formula; space group; system; functional; calculated band gap [eV]
orthorhombic CsKS3; Cmc21; -; GW (G0W0@r²SCAN); 3.49
monoclinic TlBiOF2; P21/m; -; HSE; 4.22
tetragonal K2LaNpO6; I4/m; -; HSE; 3.15
trigonal Pb7Th3Si6O25; P3; -; DD-r²SCANH with spin-orbit coupling; 4.70
rhombohedral Mg3MoRhH15; R3; without spin polarization; r²SCAN; 4.11
rhombohedral Pb2Mn3Ge2O12; R-3; -; HSE; 0.47
monoclinic LiSr2ReN4; P21/m; -; HSE; 2.86
monoclinic CsCuP2S6; C2; -; HSE; 2.52
cubic sodium selenoantimonate; -; -; HSE; 2.08
orthorhombic Cs3GaPb4; Cmc21; -; DD-r²SCANH with spin-orbit coupling; 1.37
tetragonal calcium fluoroberyllate; I41/amd; -; HSE; 10.26
orthorhombic NaBiO2; Fdd2; -; r²SCAN+rVV10; 1.97